Calculations on δ-NiIn in Pm-3m with r²SCAN yield a phonon-limited resistivity at 300 K of 8.7 μΩ cm.
Calculations on MgRhF6 in P312 with r2SCAN and HSE06 yield a static dielectric constant of 5.5.
Calculations on BeZn3S4 in No. 121 with r²SCAN (remark: signs depend on the cell's orientation) yield an ions' part of the Pockels coefficient (r41) of 0.23 pm/V and an ions' part of the Pockels coefficient (r63) of 0.23 pm/V.
With r²SCAN, we obtain for RhBiSr2O6 in No. 12 (remark: has imaginary modes; may be too low, without LO-TO splitting) a highest phonon frequency of 591 cm-1.
With r2SCAN + spin-orbit coupling, we obtain for electrons in OsSi2 in C2/m (remark: The undoped crystal's own electrons and holes change the coefficient by 10 μV/K or more up to 10²⁰ per cm³ at 300 K, up to 10²⁰ at 600 K and up to 10²¹ at 900 K, and the second set's often at heavier doping and lower temperature too. Those values, of which some even have their sign reversed, hang on the overlap, and on giving electrons and holes the same relaxation time. HSE06 gives these bands a gap of 0.24 eV) a Seebeck coefficient at 900 K (doping 1e+18 per cm³) of 39 μV/K, a Seebeck coefficient at 900 K (doping 1e+19 per cm³) of 37 μV/K, a Seebeck coefficient at 900 K (doping 1e+20 per cm³) of 24 μV/K and a Seebeck coefficient at 900 K (doping 1e+21 per cm³) of -70 μV/K.
With r²SCAN, we obtain for Cd2MgO3 in No. 36 an elastic constant (C44) of 30.1 GPa, an elastic constant (C55) of 29.2 GPa and an elastic constant (C66) of 24.2 GPa.
With r²SCAN, we obtain for LiSrGaN2 in C2/m (at 600 K) a cubic forces at classical thermal displacements percent of harmonic of 24, a four phonon percent of heat carrying phonons scattering of 16 and a tunnelling percent of conductivity of 36.
Calculations on double perovskite RuHoSr2O6 with r2SCAN and HSE06 yield a static dielectric constant of 21.8.
With r²SCAN, we obtain for SrHgO2 in R-3m a highest phonon frequency of 722 cm-1, a highest longitudinal phonon frequency at gamma of 721 cm-1, a mean phonon frequency of 248 cm-1, a Debye temperature of the mean phonon frequency of 475 K, a widest phonon gap of 249 cm-1 and a zero point energy of 46.1 meV/atom.
With r²SCAN, we obtain for BeB2C2 in No. 59 a mean on site force constant (Be) of 150 N/m, a mean on site force constant (B) of 474 N/m and a mean on site force constant (C) of 508 N/m.
With HSE06 + spin-orbit coupling, we obtain for holes in Ag5LaF8 in No. 119 (remark: The holes are so heavy that they may hop rather than move in bands, which the calculation assumes) a Seebeck coefficient at 300 K (doping 1e+18 per cm³) of 765 μV/K, a Seebeck coefficient at 300 K (doping 1e+19 per cm³) of 566 μV/K, a Seebeck coefficient at 300 K (doping 1e+20 per cm³) of 368 μV/K and a Seebeck coefficient at 300 K (doping 1e+21 per cm³) of 168 μV/K.
Calculations on ZrS2 (zirconium disulfide) in No. 186 (at 300 K) with r2SCAN+rVV10 yield a median speed (heat carriers along the best direction) of 3.3 km/s and a median lifetime (heat carriers along the best direction) of 16 ps.
With r²SCAN, we obtain for GaSbO4 (gallium antimonate) in No. 65 (at 300 K) a median speed (heat carriers along the worst direction) of 2.7 km/s and a median lifetime (heat carriers along the worst direction) of 13 ps.
With r²SCAN, we obtain for ZnCu2SiTeS3 in No. 8 an electronic permittivity of 7.71, an ionic permittivity of 2.47, a refractive index of 2.78, a birefringence of 0.132, a reflectance below the gap of 0.221 and an electronic polarisability of 26.2 Å³ per formula unit.
Calculations on chalcopyrite AgInS2 in I-42d with r2SCAN + spin-orbit coupling (remark: The undoped crystal's own electrons and holes change the coefficient by 10 μV/K or more up to 10¹⁸ per cm³ at 900 K, and the second set's often at heavier doping and lower temperature too. Those values hang on the gap, and on giving electrons and holes the same relaxation time. r2SCAN usually makes a gap too narrow. HSE06 gives these bands a gap of 1.48 eV) yield a undoped carriers of each sign (600 K) of 8.3e+15 per cm³ and a undoped carriers of each sign (900 K) of 2.6e+17 per cm³.
Calculations on RbAuS2O8 in No. 2 with r²SCAN yield a static dielectric constant of 6.1.